A (100)-oriented surface of Fe$_2$MnNi$_3$ [C2/m] (11.1 Å thin film) was studied in SOGGA, where its N(E) within ~0.2 eV of E$_F$ equals 1.205 states/eV per atom, its degree of spin polarisation around E$_F$ equals -58.09 % and its maximum spin magnetic moment on a single atom equals 3.209 μ_B.